[r²SCAN] Be4Sb2Te3 (space group P-4m2): crystal density = 4.95 g cm⁻³, energy relative to competing phases = 47 meV per atom, cohesive energy = 3.28 eV/atom
[r²SCAN] Nb5AlSb3 (space group P63/mcm): crystal density = 8.49 g cm⁻³, energy relative to competing phases = 198 meV per atom, cohesive energy = 5.02 eV/atom, density of states at the Fermi energy = 0.92 per eV per atom
[r²SCAN] AgPd7O12 (space group P2/m): crystal density = 7.70 g cm⁻³, density of states at the Fermi energy = 0.11 per eV per atom
[r²SCAN] Dion–Jacobson CsBa2Ta3O10: crystal density = 7.38 g cm⁻³, energy relative to competing phases = -4 meV per atom, cohesive energy = 6.74 eV/atom
[r²SCAN] VMoC (space group Pca21): crystal density = 7.59 g cm⁻³, cohesive energy = 6.36 eV/atom, density of states at the Fermi energy = 0.521 per eV per atom
[r²SCAN] Ca2As2O7 (space group Pnma): crystal density = 3.62 g cm⁻³, energy relative to competing phases = 18 meV per atom, cohesive energy = 4.97 eV/atom
[GGA-PBEsol] Ta4Mo3PtC2N4 (space group P-6m2): crystal density = 13.62 g cm⁻³, energy relative to competing phases = 116 meV per atom, density of states at the Fermi energy = 0.52 per eV per atom
[r²SCAN] LiNiSn (space group F-43m): crystal density = 5.94 g cm⁻³, energy relative to competing phases = 186 meV per atom, cohesive energy = 3.29 eV/atom, density of states at the Fermi energy = 0.54 per eV per atom
[r²SCAN] NaNi17CuIn36Sn5 (space group P1): crystal density = 8.24 g cm⁻³, energy relative to competing phases = 25 meV per atom, cohesive energy = 3.28 eV/atom, density of states at the Fermi energy = 0.21 per eV per atom
[r²SCAN] Nb6AlPb (space group Pmma): crystal density = 8.45 g cm⁻³, cohesive energy = 5.61 eV/atom, density of states at the Fermi energy = 1.00 per eV per atom
[r²SCAN] Zn12Sn5Si7N24 (space group C2): crystal density = 5.75 g cm⁻³, energy relative to competing phases = 33 meV per atom, cohesive energy = 4.35 eV/atom
[r2SCAN+rVV10] BiSc2SbO8 (space group Cm): crystal density = 6.17 g cm⁻³, energy relative to competing phases = 43 meV per atom, cohesive energy = 5.44 eV/atom
[r²SCAN] MgZrN2 (space group Fd-3m): crystal density = 5.18 g cm⁻³, cohesive energy = 5.84 eV/atom
[r²SCAN] PbSiC2 (space group P-4m2): crystal density = 7.79 g cm⁻³, cohesive energy = 4.94 eV/atom
[r²SCAN] Nb2Co3Al (space group P63/mmc): crystal density = 7.84 g cm⁻³, energy relative to competing phases = 122 meV per atom, cohesive energy = 5.33 eV/atom, density of states at the Fermi energy = 0.94 per eV per atom
[r²SCAN] Hf2WB6 (space group R-3m): crystal density = 11.85 g cm⁻³, energy relative to competing phases = 100 meV per atom, cohesive energy = 7.16 eV/atom, density of states at the Fermi energy = 0.25 per eV per atom
[r²SCAN] LiRu2O4 (space group Pnma): crystal density = 6.41 g cm⁻³, energy relative to competing phases = 74 meV per atom, cohesive energy = 4.95 eV/atom, density of states at the Fermi energy = 0.33 per eV per atom
[r²SCAN] ScH2Br (space group P-6m2): crystal density = 3.87 g cm⁻³, energy relative to competing phases = 13 meV per atom, cohesive energy = 3.55 eV/atom, density of states at the Fermi energy = 0.02 per eV per atom
[r2SCAN+rVV10] BiHgO2Cl (space group P21/m): crystal density = 8.25 g cm⁻³, energy relative to competing phases = 34 meV per atom, cohesive energy = 3.11 eV/atom
[r2SCAN+rVV10] GaAl3Ge4As4O24 (space group Pmm2): crystal density = 5.72 g cm⁻³, energy relative to competing phases = 3 meV per atom, cohesive energy = 5.13 eV/atom
[r2SCAN+rVV10] CuNiZrTe2 (space group P3m1): crystal density = 7.30 g cm⁻³, energy relative to competing phases = 171 meV per atom, cohesive energy = 4.48 eV/atom, density of states at the Fermi energy = 0.55 per eV per atom
[r²SCAN] LaZr2Pt (space group P42/nbc): crystal density = 8.91 g cm⁻³, energy relative to competing phases = 199 meV per atom, cohesive energy = 5.73 eV/atom, density of states at the Fermi energy = 1.10 per eV per atom
[BEEF-vdW] CaTbTl2 (space group P4/mmm): crystal density = 8.63 g cm⁻³, density of states at the Fermi energy = 0.65 per eV per atom
[r2SCAN+rVV10] MgInO(PO4) (space group P-1): crystal density = 4.57 g cm⁻³, energy relative to competing phases = 11 meV per atom, cohesive energy = 5.31 eV/atom
[r²SCAN] SiTeO5 (space group C2/c): crystal density = 4.50 g cm⁻³, energy relative to competing phases = 29 meV per atom, cohesive energy = 4.82 eV/atom
[r²SCAN] Ti2GeO6 (space group Ibam): crystal density = 2.83 g cm⁻³, energy relative to competing phases = 119 meV per atom, cohesive energy = 6.07 eV/atom
[r²SCAN] LaPtAl (space group Pnma): crystal density = 9.18 g cm⁻³, energy relative to competing phases = -21 meV per atom, cohesive energy = 5.53 eV/atom, density of states at the Fermi energy = 0.42 per eV per atom
[r²SCAN] CoPt2Al6 (space group Immm): crystal density = 6.90 g cm⁻³, energy relative to competing phases = 83 meV per atom, cohesive energy = 4.89 eV/atom, density of states at the Fermi energy = 0.47 per eV per atom
[r²SCAN] Cs20Ag2Cu8GeNb8MoTe40 (space group C2): crystal density = 4.77 g cm⁻³, energy relative to competing phases = 13 meV per atom, cohesive energy = 3.33 eV/atom
[r²SCAN] Mo4N5 (space group P63mc): crystal density = 8.52 g cm⁻³, energy relative to competing phases = 146 meV per atom, cohesive energy = 5.60 eV/atom, density of states at the Fermi energy = 0.39 per eV per atom
[r²SCAN] KRuIr3As4 (space group Pma2): crystal density = 7.63 g cm⁻³, energy relative to competing phases = 66 meV per atom, cohesive energy = 4.88 eV/atom, density of states at the Fermi energy = 0.13 per eV per atom
[r²SCAN] Hf4Mo4Re3Cu (space group P3m1): crystal density = 13.85 g cm⁻³, energy relative to competing phases = 58 meV per atom, cohesive energy = 6.43 eV/atom, density of states at the Fermi energy = 0.74 per eV per atom